Calculated properties

Calculations on an O vacancy (VO) in hexagonal barium aluminum oxide (P6_3) (site 6c at 0.18 0.68 0.74) with r²SCAN with HSE06 band edges (remark: further charges may be stable) yield a transition level above valence band (+2/+1) of 3.08 eV, a transition level below conduction band (+2/+1) of 2.73 eV, a transition level above valence band (+1/0) of 3.38 eV and a transition level below conduction band (+1/0) of 2.42 eV. With r²SCAN+SOC, we obtain for VFeCu (Cmcm) an orbital moments (spins along b, Fe) of 0.044 μB and an orbital moments (spins along a, Fe) of 0.045 μB. Calculations on VMoIrPt (Pmmm) with r²SCAN yield a quadrupole coupling size (Mo) of 0.608 MHz, a highest NQR line (Mo) of 0.166 MHz, a field gradient Vzz (Ir) of -3.20 ×10²¹ V/m², a field gradient's asymmetry (Ir) of 0.64, a quadrupole coupling size (Ir) of 63.2 MHz and a highest NQR line (Ir) of 33.7 MHz. Calculations on HfVAu4 (P4/mmm) with r²SCAN+SOC yield a magnetic anisotropy constant of 0.21 MJ/m³ and a magnetic anisotropy energy of 0.14 meV per magnetic atom. With r²SCAN+rVV10, we obtain for Rb8I4Br3 (C2/m) a volume of 48.0 Å³/atom. Calculations on basic lanthanum carbonate (La(CO3)(OH)) (P2_12_12_1) (at 300 K) with r²SCAN yield a lattice thermal conductivity (a) of 2.5 W/(m K) and a lattice thermal conductivity (b) of 2.0 W/(m K). Calculations on AgNb4P2S20 (C2/c) with HSE yield a computed least direct gap of 0.33 eV. With r²SCAN, we obtain for a film of a-Sr0.7Y0.3O1.15 on GaN (remark: a learned potential made the glass) an insulator density of 4.418 g/cm³ and an insulator's optical permittivity of 3.392. Calculations on NbIrAl2 (P4/mmm) with r²SCAN yield a quadrupole coupling size (Ir) of 203 MHz and a highest NQR line (Ir) of 101 MHz. With r²SCAN, we obtain for Rb2AmO3 (C2/m) an electrons per atom (filled shells, O 2p) of 4.9 and a band centre from the valence band top (filled shells, O 2p) of -2.60 eV. With r²SCAN+rVV10, we obtain for 197Au Mössbauer spectroscopy of Rb3K2AuBi2 (R-3m) a quadrupole splitting (Au) of -4.78 mm/s, a field gradient Vzz (Au) of -45.1 ×10²¹ V/m² and a field gradient's asymmetry (Au) of 0.00. Calculations on vanadium incorporated on the Hf sublattice in CdI2-type hafnium(IV) sulfide (in the growth that favours it most) with r²SCAN+rVV10 with HSE06 band edges yield a formation energy with Fermi level at valence band top (charge +1) of 0.45 eV and a formation energy with Fermi level at valence band top (charge 0) of 0.75 eV. With r²SCAN, we obtain for Ni2IrZn8 (Cmmm) a quadrupole coupling size (Ir) of 321 MHz and a highest NQR line (Ir) of 179 MHz. With r²SCAN+SOC, we obtain for FeCo14Zn (Amm2) an orbital moments (spins along b, Fe) of 0.063 μB and an orbital moments (spins along c, Fe) of 0.057 μB. With HSE06+SOC, we obtain for BiScTe3 (R3m) a undoped Seebeck coefficient (300 K) of -5 μV/K and a undoped Seebeck coefficient (600 K) of 4 μV/K. Calculations on Rb3Ag2CuCl8 (C2/m) with r²SCAN+rVV10 yield an energy of formation of -1.37 eV/atom. Calculations on Mg4Rh7As6 (Im-3m) with r²SCAN yield a permittivity at 633 nm (ε1) of -0.84. With r²SCAN+SOC, we obtain for CrCo2ZnN (P4/mmm) an orbital moments (spins along c, Cr) of 0.004 μB, an orbital moments (spins along c, Co) of 0.017 μB and an orbital moments (spins along a, Cr) of 0.006 μB. With r²SCAN+rVV10, we obtain for Rb2TcS3 (C2/m) an electron density of states mass of 2.7 m_e, an effective density of conduction states at 300 K of 1.1e+20 per cm³, a distance to the next conduction band of its spin of 0.14 eV, a hole mass of 4.5 m_e, a hole density of states mass of 6.8 m_e and an effective density of valence states at 300 K of 4.4e+20 per cm³. With r²SCAN with HSE06 band edges, we obtain for Al incorporated on the Sn sublattice (Al_Sn) in SrSnV2O8 (C2/c) (in the growth that favours it most) a formation energy with Fermi level at valence band top (charge 0) of 1.96 eV. Calculations on quadruple perovskite DyCu3Mn4O12 with r²SCAN yield a Curie temperature without 4f moments of 303 K, a mean field temperature without 4f moments of 343 K, a Curie Weiss temperature without 4f moments of 343 K, a magnon bandwidth of 89 meV, a spin wave stiffness of 338 meV Å² and an exchange stiffness of 7.1 pJ/m. With r²SCAN, we obtain for V4AuSnC2 (P-6m2) a field gradient Vzz (Au) of -23.4 ×10²¹ V/m², a field gradient's asymmetry (Au) of 0.04, a quadrupole coupling size (Au) of 309 MHz and a highest NQR line (Au) of 155 MHz. With r²SCAN with HSE06 band edges, we obtain for Mn incorporated on the La sublattice (MnLa) in Ba2LaAg5S6 (C2/m) (in the growth that favours it most) a formation energy with Fermi level at valence band top (charge 0) of 1.20 eV. Calculations on β-boric oxide with r²SCAN yield a rms displacement along one axis at 0 K (B) of 0.048 Å and a rms displacement along one axis at 0 K (O) of 0.047 Å. Calculations on a film of a-Al0.7Sm0.3O1.5 on SiGe with r²SCAN (remark: a learned potential made the glass; this method failed its lab check) yield an insulator density of 4.582 g/cm³ and an insulator's optical permittivity of 3.102. Calculations on a Mg vacancy (VMg) in BaMg3TiN4 (Cm) (site 2a at 0.37 0 0.19) with r²SCAN with HSE06 band edges (remark: further charges may be stable) yield a transition level above valence band (+4/+2) of 0.77 eV, a transition level below conduction band (+4/+2) of 2.56 eV, a transition level above valence band (+2/-1) of 0.88 eV and a transition level below conduction band (+2/-1) of 2.45 eV. Calculations on Co(CO3)(O2) (P1) with r²SCAN+U+rVV10 shifted to the HSE06 gap yield an onset of direct absorption at 1 per μm of 3.16 eV, a computed onset above band gap of 0.07 eV, an onset of direct absorption at 10 per μm of 3.21 eV, a direct absorption at 589 nm of 0.00 per μm and an efficiency of an ideal solar cell 0.5 μm thick by direct absorption of 3.0 %. Calculations on KNiCoF6 (C2) with r²SCAN+U yield an electrons per atom (filled shells, K 3p) of 6.0, a band centre from the valence band top (filled shells, K 3p) of -9.96 eV, an electrons per atom (filled shells, Ni 3d) of 8.1, a band centre from the valence band top (filled shells, Ni 3d) of -1.39 eV, an electrons per atom (filled shells, Co 3d) of 6.6 and a band centre from the valence band top (filled shells, Co 3d) of -4.74 eV. Calculations on La2Cu3AuSn4 (P-4m2) with r²SCAN yield a field gradient Vzz (Au) of -7.38 ×10²¹ V/m² and a field gradient's asymmetry (Au) of 0.00. Calculations on FeIr2Cu (C2/m) with r²SCAN+SOC yield an orbital moments (spins along b, Ir) of 0.015 μB and an orbital moments (spins along [1 0 0.69], Ir) of 0.008 μB. With r²SCAN+rVV10, we obtain for a bilayer with MgAl2S4 on top of Bi2Te2S an interface dipole of -0.08 eV. Calculations on BaB2S3O13 (Pnma) with r²SCAN yield a rms displacement along one axis at 0 K (Ba) of 0.038 Å, a rms displacement along one axis at 0 K (B) of 0.054 Å, a rms displacement along one axis at 0 K (S) of 0.042 Å and a rms displacement along one axis at 0 K (O) of 0.062 Å.